When a neutral Li vacancy (site 2 of 2) in tetragonal Li<sub>2</sub>TlAlSe<sub>4</sub> (lithium thallium aluminum selenide) (No. 82) (calculated in a cell of 32 atoms) is calculated with PBEsol, the cell spin magnetic moment is 0.975 Bohr magnetons and the maximum local spin moment is 0.120 Bohr magnetons.

When the (0001) surface of Sr3CoC3N3 (P63/m) (5.3 Å film) is calculated with PBEsol, the electron affinity is 1.91 eV.

We ran r2SCAN+SOC on a neutral Zn vacancy (4-fold site) in tetragonal Ca-Pd-Zn compound CaPd<sub>2</sub>Zn<sub>2</sub> (No. 139) (calculated in a cell of 30 atoms) and found that its electronic density of states near the Fermi level (within about 0.4 eV) is 0.306 states/eV per atom.

We ran HSE06+D3(BJ) on an As-on-Te substitution in monoclinic SbTeBr (No. 12) (1 out of 12) and found that its calculated largest eigenvalue gap in the neighborhood of the Fermi level is 1.087 eV and its calculated HOMO-LUMO energy gap ΔE<sub>HL</sub> is 0.000 eV.

When tetragonal Sr<sub>8</sub>BiSb<sub>5</sub> (strontium bismuth antimonide) (No. 82) is calculated with r2SCAN, the unit-cell edge length a is 10.04 angstrom and the lattice constant c is 10.01 angstrom.

When the neutral F interstitial in orthorhombic RuWO<sub>5</sub> (ruthenium tungsten oxide) (No. 51) (calculated in a cell of 28 atoms) is calculated with HSE06, the electronic density of states near the Fermi level (within about 0.4 eV) is 0.121 states/eV per atom.

We ran DD-PBE0 on a Sb-on-S substitution in triclinic InHS (No. 2) (1 out of 8) and found that its calculated largest eigenvalue gap in the neighborhood of the Fermi level is 1.196 eV, its calculated HOMO-LUMO energy gap ΔE<sub>HL</sub> is 0.787 eV, its cell spin magnetic moment is 1 Bohr magnetons and its maximum local spin moment is 0.255 Bohr magnetons.

We ran r2SCAN+SOC on a Ti-on-Sc substitution in tetragonal Sc-Rh-Pt compound ScRh<sub>2</sub>Pt (No. 123) (1 out of 8) and found that its electronic density of states near the Fermi level (within about 0.4 eV) is 0.805 states/eV per atom.

We ran rev-vdW-DF2 on tetragonal HfZrNb<sub>2</sub>Si<sub>2</sub> (hafnium zirconium niobium silicide) (No. 107) (remark: doubtful: it includes the strain energy of another functional's geometry) and found that its E<sub>f</sub> is -0.72 eV per atom.

We ran r2SCAN+SOC on an As-on-Te substitution (next to 2 Hg and 2 Zn) in orthorhombic ordered Hg<sub>0.25</sub>Zn<sub>0.75</sub>Te (No. 25) (1 out of 16) (remark: doubtful: it includes the strain energy of another functional's geometry) and found that its energy of substitution is 0.86 eV.

We ran PET-OMat-S (machine-learned potential) on a neutral Si vacancy (next to 2 Si, 4 Ta and 2 V) in monoclinic TiTa<sub>2</sub>VSi<sub>8</sub> (titanium tantalum vanadium silicide) (No. 5) (36-atom simulation cell, with respect to the elemental phases) and found that its E<sub>f</sub> is -0.22 eV.

When the (001) surface of MgHf2O5 (Cmcm) (10.4 Å film) is calculated with optB88-vdW, the electron affinity is 1.69 eV.